Calculated properties

Within optB88-vdW, palladium monosilicide (PdSi) in C2/m, monoclinic is found to have a N(E) within ~0.2 eV of E_F of 0.279 states/eV per atom.

Within BLYP, LaYNi2Ge4 in Amm2, orthorhombic is found to have a N(E) within ~0.2 eV of E_F of 0.450 states/eV per atom.